| Compound | Space group | System | Method | Remark | Result |
|---|---|---|---|---|---|
| cubic yttrium(III) oxide | Ia-3, #206 | Zr-Ca pair (Zr(Y)–Ca(Y)), charge 0, on the Y site with 6 O at 2.28 Å and the Y site with 6 O at 2.25 to 2.33 Å, atom: O with 1 Zr at 2.06 Å, 2 Y at 2.28 to 2.37 Å and 1 Ca at 2.46 Å, 2.1 Å from the defect | PBEsol ΔSCF on r2SCAN geometries | such values missed their lab check | O 1s core-level shift relative to the perfect crystal 0.14 eV |
| amorphous ternary oxide containing gallium and zinc in a mole ratio of 2 to 1 | - | O atom (neighbours Ga at 1.87 Å (which has 4 O), Ga at 1.94 Å (4 O), Zn at 2.06 Å (3 O), Zn at 2.07 Å (5 O); 3.0 Å from the defect) at an O vacancy (charge 0; the missing O was bonded to 2 Ga and 1 Zn; nearest metals Zn at 1.3 Å, Ga at 1.6 Å, Ga at 2.8 Å, Ga at 3.2 Å and Ga at 3.5 Å) | HSE06 ΔSCF on r2SCAN geometries | not checked against measurements; a learned potential made the glass; includes a lasting rearrangement of the glass | O 1s binding energy relative to the average for oxygen in the defect-free film 0.15 eV |
| amorphous In-Ga-Zn oxide (In:Ga:Zn = 3:2:1) | - | O atom (of a hydroxyl; neighbours Zn at 1.93 Å (which has 4 O), Zn at 1.94 Å (4 O); H at 0.983 Å; 0.98 Å from the defect) at interstitial H (charge +1; as a hydroxyl; nearest metals Zn at 2.4 Å, Ga at 2.5 Å, Zn at 2.5 Å, In at 2.9 Å and In at 3.1 Å) | HSE06 ΔSCF on r2SCAN geometries | a learned potential made the glass; without the cell's charged background, about 0.2 eV higher per unit of positive charge | O 1s binding energy relative to the average for oxygen in the defect-free film 0.73 eV |
| amorphous Ta2O5 with 4.7 OH groups/nm² | - | O atom (in C7H12NOZr; bonded to H and Zr; accepting an H bond from O) of the adsorbed product of the step O-Zr(C5H5)(NMe2)2* + H2O → O-Zr(C5H5)(NMe2)(OH)* + HNMe2 (earlier: ZrCp(NMe2)3 binds at O-H and loses NMe2 as HNMe2), areal coverage of 0.79 per square nanometer | HSE06 ΔSCF on r2SCAN+rVV10 geometries | not checked against measurements; one small patch, and a learned potential made the glass; the surface is metastable, as it has a lower form; the product may have lower forms | XPS chemical shift of O 1s vs. O bonded to 2 H in H2O(g) -3.43 eV |
| amorphous HfO2 film on amorphous Al2O3 | - | O atom (bonded to 3 Al at 1.76 to 1.89 Å; 2.3 Å from the defect's centre; 1.9 Å into the amorphous Al2O3 from the interface) at an O vacancy (charge 0; 0.1 Å into the amorphous Al2O3 from the interface) in a stack | HSE06 ΔSCF | atoms' shifts narrowly missed their lab check; one small model of the interface; a lower structure may be missing | O 1s CLS vs. mean BE inside defect-free a-Al2O3 -0.20 eV |
| amorphous Al2O3 on amorphous In3GaZn2O8 | - | O atom (bonded to 2 Al at 1.74 to 1.78 Å with an angle of 121°; 2.4 Å from the defect's centre; 0.4 Å into the amorphous In3GaZn2O8 from the interface) at C on O's site with added H (charge +5; 0.7 Å into the amorphous In3GaZn2O8 from the interface) in a stack | HSE06 ΔSCF | atoms' shifts narrowly missed their lab check; one small model of the interface; includes a wider rearrangement of the stack; an unsure alignment; atoms move off their sites | O 1s CLS vs. mean BE inside defect-free a-In3GaZn2O8 0.03 eV |
| amorphous ternary oxide containing gallium and zinc in a mole ratio of 1 to 5 | - | O atom (neighbours Ga at 1.80 Å (which has 3 O), Zn at 2.06 Å (4 O), Zn at 2.11 Å (4 O), Zn at 2.16 Å (4 O); 2.41 Å from the defect) at an O vacancy (charge +2; the missing O was bonded to 2 Ga and 1 Zn; nearest metals Ga at 1.9 Å, Zn at 2.2 Å, Zn at 3.3 Å, Zn at 3.5 Å and Zn at 3.5 Å) | LAK ΔSCF on r2SCAN geometries | not checked against measurements; a learned potential made the glass; includes a lasting rearrangement of the glass; without the cell's charged background, about 0.2 eV higher per unit of positive charge | O 1s binding energy relative to the average for oxygen in the defect-free film 0.59 eV |
| adsorbate-free Cu (111) facet | - | O atom (bonded to C; O-C 1.17 Å; one of 6 alike) of intact adsorbed Co2(CO)8, areal coverage of 1.14 per square nanometer | r2SCAN ΔSCF on r2SCAN+rVV10 geometries | not checked against measurements; at best metastable, as a reacted form is lower | core-level O 1s binding-energy shift (relative to O bonded to C in gaseous Co2(CO)8, a weighted mean over 7 such atoms, after adding the adsorbate-free surface's work function) -3.23 eV; initial-state part of the O 1s shift (relative to O bonded to C in gaseous Co2(CO)8, a weighted mean over 7 such atoms, after adding the adsorbate-free surface's work function) -0.40 eV; final-state (screening) part of the O 1s shift (relative to O bonded to C in gaseous Co2(CO)8, a weighted mean over 7 such atoms, after adding the adsorbate-free surface's work function) -2.83 eV |
| amorphous HfO2 film on amorphous In2O3 | - | O atom (bonded to 3 In at 2.06 to 2.28 Å; 3.4 Å from the defect's centre; 5.4 Å into the amorphous In2O3 from the interface) at Al on In's site with added H (charge +1; 3.5 Å into the amorphous In2O3 from the interface) in a stack | PBEsol ΔSCF on HSE06 geometries | atoms' shifts narrowly missed their lab check; one small model of the interface; includes a wider rearrangement of the stack | O 1s CLS vs. mean BE inside defect-free a-In2O3 -0.14 eV; O 1s initial-state shift with respect to the average binding energy in the interior of the amorphous In2O3 without the defect -0.12 eV; total minus initial-state O 1s BE shift, both measured from the mean line inside the amorphous In2O3 with the defect absent -0.02 eV |
| β-gallia | C2/m, #12 | Ga-Ca pair (Ga(i)–Ca(Ga)), charge 0, on the Ga site with 6 O at 1.94 to 2.07 Å, atom: O with 2 Ga at 1.79 to 1.86 Å and 1 Ca at 2.17 Å, 2.2 Å from the defect | r2SCAN ΔSCF | such values missed their lab check | O 1s core-level shift relative to the same site in the perfect crystal -0.93 eV; O 1s BE shift referenced to the mean over O sites in the pristine host -1.15 eV; initial-state contribution to the O 1s core-level shift relative to the same site in the perfect crystal -1.06 eV; screening contribution to the O 1s binding-energy shift with respect to the corresponding site in the pristine crystal 0.13 eV |
| bare Al(111) | - | O atom (bonded to Ru, and to Al of the surface; one of 3 alike) of intact adsorbed RuO4, coverage 0.91 per nm² | r2SCAN ΔSCF on r2SCAN+rVV10 geometries | not checked against measurements; at best metastable, as a reacted form is lower | O 1s binding energy shift relative to O bonded to Ru in gas-phase RuO4 (work function of the adsorbate-free surface added) -5.88 eV; O 1s BE shift, initial-state part (adsorbate-free surface WF added, reference: O bonded to Ru in gas-phase RuO4) -2.99 eV; electronic relaxation part of the work-function-corrected oxygen 1s XPS shift vs. O attached to Ru in RuO4 vapour (Φ of the adsorbate-free surface added) -2.89 eV |
| amorphous HfO2 film on amorphous InGa3Zn2O8 | - | O atom (bonded to 2 Ga at 1.86 to 1.93 Å and 1 Hf at 2.09 Å; 2.9 Å from the defect's centre; 0.7 Å into the amorphous InGa3Zn2O8 from the interface) at a Ga vacancy with added 2 H (charge -1; 2.9 Å into the amorphous InGa3Zn2O8 from the interface) in a stack | HSE06 ΔSCF | atoms' shifts narrowly missed their lab check; one small model of the interface; includes a wider rearrangement of the stack | O 1s BE shift vs. the same atom without the defect 0.71 eV |
| α-cristobalite SiO2(101) with 4.9 single silanols per nm² | - | O atom (in CHMnO2; bonded to C and Mn) of the adsorbed product of the step O-Mn(EtCp)* + HCOOH → O-Mn(O2CH)* + EtCpH (earlier: Mn(EtCp)2 binds at O-H and loses EtCp as EtCpH), coverage 0.61 per nm² | HSE06 ΔSCF on r2SCAN+rVV10 geometries | not checked against measurements; the product may have lower forms | O 1s core-level shift (CLS) from the line of O bound to C in gas-phase HCOOH -0.86 eV |
| La2O3(0001) (hexagonal, hydroxylated, 10.0 OH/nm²) | - | O atom (bonded to Mo, and to La of the surface) of intact adsorbed MoO2Cl2, areal coverage of 0.83 per square nanometer | PBEsol ΔSCF on r2SCAN+rVV10 geometries | its lab check passed, but had no case like this; one of several forms of this termination; the surface is metastable, as it has a lower form; partly dissociated, with a bond stretched by over 18%; the substrate's O line converged slowly; a bond of the surface opens; a little less sure, as it converged slowly | ΔBE(O 1s) vs. the substrate peak 1.92 eV |
| amorphous ternary oxide containing indium and gallium in a mole ratio of 2 to 1 | - | O atom (neighbours Ga at 1.84 Å (which has 4 O), In at 2.12 Å (6 O), In at 2.15 Å (5 O); 3.04 Å from the defect) at interstitial H (charge -1; as H on metal; nearest metals In at 1.7 Å, In at 2.7 Å, In at 2.9 Å, In at 3.3 Å and In at 3.4 Å) | r2SCAN ΔSCF | not checked against measurements; a learned potential made the glass; usually not the lowest form at this charge; includes a lasting rearrangement of the glass; without the cell's charged background, about 0.2 eV higher per unit of positive charge | O 1s binding energy relative to the average for oxygen in the defect-free film -0.03 eV |
| amorphous Al2O3 film on amorphous InGaZnO4 | - | O atom (bonded to 2 Ga at 1.78 to 1.95 Å and 1 Al at 1.94 Å; 3.9 Å from the defect's centre; 0.8 Å into the amorphous InGaZnO4 from the interface) at an O vacancy with added 2 H (charge +2; 1.7 Å into the amorphous InGaZnO4 from the interface) in a stack | PBEsol ΔSCF on HSE06 geometries | atoms' shifts narrowly missed their lab check; one small model of the interface | O 1s CLS vs. mean BE inside defect-free a-InGaZnO4 0.58 eV; O 1s initial-state shift with respect to the average binding energy in the interior of the amorphous InGaZnO4 without the defect 0.03 eV; total minus initial-state O 1s BE shift, both measured from the mean line inside the amorphous InGaZnO4 with the defect absent 0.55 eV |
| amorphous HfO2 film on amorphous SiO2 | - | O atom (bonded to 1 H at 0.98 Å, 1 Si at 1.66 Å and 1 Hf at 2.35 Å; bonded to the added H; 0.7 Å into the amorphous SiO2 from the interface) at interstitial H (charge +1; 0.9 Å into the amorphous SiO2 from the interface) in a stack | PBEsol ΔSCF on HSE06 geometries | atoms' shifts narrowly missed their lab check; one small model of the interface; includes this model's interface dipole | O 1s CLS vs. mean BE inside defect-free a-HfO2 2.87 eV; O 1s initial-state shift with respect to the average binding energy in the interior of the amorphous HfO2 without the defect 1.49 eV; total minus initial-state O 1s BE shift, both measured from the mean line inside the amorphous HfO2 with the defect absent 1.38 eV |
| amorphous Ga-Zn oxide (Ga:Zn = 1:2) | - | O atom (neighbours Ga at 1.87 Å (which has 4 O), Ga at 1.89 Å (4 O), Zn at 2.08 Å (4 O), Zn at 2.10 Å (4 O)), defect-free, quenched sample 7 | r2SCAN ΔSCF | not checked against measurements; a learned potential made the glass | O 1s binding energy relative to the average for oxygen in the defect-free film 0.90 eV |
| hydrogen-terminated silicon (111) with one hydrogen atom on each outermost silicon atom | - | O atom (in C2H2F3O2; bonded to C, and to Si of the surface) of reacted CF3COOH (turned into C2H2F3O2 (with H from the slab, on Si)), areal coverage of 0.87 per square nanometer | HSE06 ΔSCF on r2SCAN+rVV10 geometries | not checked against measurements; other products may be lower | O 1s core-level shift (CLS) from the line of O bound to C in gas-phase CF3COOH -2.67 eV |
| adsorbate-free Ru (0001) facet | - | O atom (bonded to C and Si, and to Ru of the surface; one of 2 alike) of intact adsorbed (3-aminopropyl)triethoxysilane, areal coverage of 0.63 per square nanometer | RPBE ΔSCF on r2SCAN+rVV10 geometries | not checked against measurements | core-level O 1s binding-energy shift (relative to O bonded to C and Si in gaseous APTES, after adding the adsorbate-free surface's work function) 0.46 eV |
| (-111)-oriented monoclinic HfO2 after surface hydroxylation (2.3 × 10¹⁴ terminal and 2.3 × 10¹⁴ bridging OH groups/cm²) | - | O atom (bonded to C and Ti) of intact adsorbed Ti(OMe)4, areal coverage of 0.76 per square nanometer | r2SCAN ΔSCF on r2SCAN+rVV10 geometries | not checked against measurements; a bond of the surface opens | core-level O 1s binding-energy shift (relative to O bonded to C and Ti in gaseous Ti(OMe)4) 0.58 eV; initial-state part of the O 1s shift (relative to O bonded to C and Ti in gaseous Ti(OMe)4) 1.78 eV; final-state (screening) part of the O 1s shift (relative to O bonded to C and Ti in gaseous Ti(OMe)4) -1.20 eV |
| a-In–Ga–Zn–O with cation ratio In:Ga:Zn = 1:2:1 | - | O atom (neighbours Zn at 1.99 Å (which has 4 O), Zn at 2.02 Å (5 O), In at 2.09 Å (5 O), In at 2.11 Å (6 O); 2.61 Å from the defect) at an O vacancy holding one H (charge +1; as H on metal; the missing O was bonded to 1 In and 2 Ga; nearest metals Ga at 1.6 Å, Ga at 2.8 Å, In at 2.8 Å, In at 2.9 Å and Zn at 3.2 Å) | LAK ΔSCF on r2SCAN geometries | not checked against measurements; a learned potential made the glass; without the cell's charged background, about 0.2 eV higher per unit of positive charge | O 1s binding energy relative to the average for oxygen in the defect-free film -0.44 eV |
| amorphous ZrO2 film on amorphous Al2O3 | - | O atom (bonded to 3 Zr at 2.06 to 2.11 Å; 3.5 Å from the defect's centre; 4.9 Å into the amorphous ZrO2 from the interface) at interstitial H (charge +1; 5.1 Å into the amorphous ZrO2 from the interface) in a stack | PBEsol ΔSCF on HSE06 geometries | atoms' shifts narrowly missed their lab check; one small model of the interface; includes a wider rearrangement of the stack | O 1s CLS vs. mean BE inside defect-free a-ZrO2 0.11 eV; O 1s initial-state shift with respect to the average binding energy in the interior of the amorphous ZrO2 without the defect 0.07 eV; total minus initial-state O 1s BE shift, both measured from the mean line inside the amorphous ZrO2 with the defect absent 0.04 eV |
| amorphous InGaZnO4 (cooled at 270 K/ps) | - | O atom (neighbours Ga at 1.84 Å (which has 4 O), Zn at 1.97 Å (4 O), In at 2.08 Å (3 O); 2.93 Å from the defect) at an O vacancy with one H 3.5 Å away (charge -1; as H on metal; the missing O was bonded to 1 In and 3 Zn; the metals nearest to the vacant site are In at 1.6 Å, In at 1.8 Å, Zn at 2.0 Å, Zn at 3.6 Å and In at 3.9 Å) | HSE06 ΔSCF on r2SCAN geometries | not checked against measurements; a learned potential made the glass; metals trap two of the electrons, and in HSE06 such forms are almost never as stable as charge +1; includes a lasting rearrangement of the glass; without the cell's charged background, about 0.2 eV higher per unit of positive charge | O 1s binding energy relative to the average for oxygen in the defect-free film 0.64 eV |
| diamond-cubic germanium | - | O-Ga pair (O(i)–Ga(Ge)), at the measured lattice, charge -1, atom: O with 2 Ge at 1.79 to 1.81 Å, part of the defect | r2SCAN ΔSCF | such values missed their lab check; one k-point can split like atoms by about 0.3 eV | O 1s core-level shift with respect to the oxygen interstitial in the 0 charge state -0.31 eV; initial-state component of the O 1s XPS chemical shift, referenced to the oxygen interstitial in the 0 charge state -0.26 eV; final-state screening term in ΔE_B(O 1s) relative to O_i(q = 0) -0.05 eV |
| (0001) face of wurtzite-structure ZnO after hydroxylation, carrying 5.6 OH bridges per nm² | - | O atom (in C3H9O3Sn; bonded to C and Sn; one of 2 alike) of the adsorbed product of the step O-H* + Sn(OMe)4 → O-Sn(OMe)3* + MeOH, areal coverage of 0.92 per square nanometer | HSE06 ΔSCF on r2SCAN+rVV10 geometries | not checked against measurements; the slab has an unscreened polarization field; the product may have lower forms | core-level O 1s binding-energy shift (relative to O bonded to C and Sn in gaseous Sn(OMe)4) -3.15 eV |
| amorphous ternary oxide containing indium and zinc in a mole ratio of 1 to 2 | - | O atom (neighbours Zn at 1.99 Å (which has 4 O), Zn at 2.02 Å (3 O), In at 2.08 Å (4 O), Zn at 2.20 Å (4 O); 2.52 Å from the defect) at an O vacancy holding one H (charge +1; as H on metal; the missing O was bonded to 1 In and 3 Zn; nearest metals Zn at 1.7 Å, In at 1.9 Å, Zn at 2.2 Å, Zn at 2.7 Å and In at 3.3 Å) | r2SCAN ΔSCF | not checked against measurements; a learned potential made the glass; without the cell's charged background, about 0.2 eV higher per unit of positive charge | O 1s binding energy relative to the average for oxygen in the defect-free film 0.34 eV |
| HfO2/SiO2 on Si0.75Ge0.25(001) strained to Si | - | O atom (bonded to 1 B at 1.33 Å and 1 Si at 1.66 Å with an angle of 136°; bonded to the added B; 0.2 Å into the Si0.75Ge0.25 from the Si0.75Ge0.25/SiO2 interface at the channel's lower face) at a Si dangling bond (backed by two Ge and one O) with B in place of the Si (charge 0; 0.9 Å into the Si0.75Ge0.25 from the Si0.75Ge0.25/SiO2 interface at the channel's lower face) in a stack | r2SCAN ΔSCF on HSE06 geometries | atoms' shifts narrowly missed their lab check; one small model of the interface; the alloy is an ordered stand-in | O 1s BE shift vs. the same atom without the defect 0.52 eV |
| a-In–Ga–Zn–O with cation ratio In:Ga:Zn = 1:3:6 | - | O atom (of a hydroxyl; neighbours Ga at 1.93 Å (which has 4 O), Zn at 2.09 Å (4 O); H at 0.971 Å; 0.97 Å from the defect) at interstitial H (charge +1; as a hydroxyl; nearest metals Ga at 2.5 Å, Zn at 2.6 Å, In at 3.0 Å, Zn at 3.0 Å and Zn at 3.1 Å) | r2SCAN ΔSCF | a learned potential made the glass; without the cell's charged background, about 0.2 eV higher per unit of positive charge | O 1s binding energy relative to the average for oxygen in the defect-free film 2.09 eV |
| SiO2/Si0.75Ge0.25(110) stack with the Si0.75Ge0.25 coherently strained to silicon | - | O atom (bonded to 1 P at 1.61 Å and 1 Si at 1.63 Å with an angle of 152°; bonded to the added P; 1.8 Å into the amorphous SiO2 from the interface) at a Si dangling bond (backed by two O and one Si) with P in place of the Si (charge 0; 1.5 Å into the amorphous SiO2 from the interface) in a stack | HSE06 ΔSCF | atoms' shifts narrowly missed their lab check; one small model of the interface | O 1s CLS vs. mean BE inside defect-free a-SiO2 -0.59 eV |
| SiO2/GaN(1-100) | - | O atom (bonded to 3 Si at 1.78 to 1.82 Å; 4.5 Å from the defect's centre; 5.6 Å into the amorphous SiO2 from the interface) at an O vacancy (charge +2; 4.3 Å into the amorphous SiO2 from the interface) in a stack | r2SCAN ΔSCF on HSE06 geometries | atoms' shifts narrowly missed their lab check; one small model of the interface; not converged with the cell's size | O 1s CLS vs. mean BE inside defect-free a-SiO2 2.89 eV |
| amorphous In-Zn oxide (In:Zn = 1:1) | - | O atom (of a hydroxyl; neighbours Zn at 2.04 Å (which has 4 O), Zn at 2.12 Å (4 O), In at 2.36 Å (5 O); H at 0.974 Å; 0.97 Å from the defect) at interstitial H (charge -1; as a hydroxyl; nearest metals Zn at 2.3 Å, Zn at 2.5 Å, In at 2.8 Å, Zn at 3.3 Å and In at 3.3 Å) | HSE06 ΔSCF on r2SCAN geometries | a learned potential made the glass; it may ionize in a larger cell; metals trap two of the electrons, and in HSE06 such forms are almost never as stable as charge +1; without the cell's charged background, about 0.2 eV higher per unit of positive charge | O 1s binding energy relative to the average for oxygen in the defect-free film 1.47 eV |